Calculated properties

sodium yttrium selenide (NaYSe₂) [R-3m] by DFT-r2SCAN → ε_inf 5.41